crystal	case	functional	remark	E_F relative to the CB edge [eV]
P6_3mc GaN with a substitutional Te_N concentration of 6.1×10²⁰ cm⁻³ (1.39% of N sites)	periodic neutral impurities, r2SCAN lattice of the undoped host, spin-orbit coupling neglected	TASK on r2SCAN geometries	not checked against measurements	0.930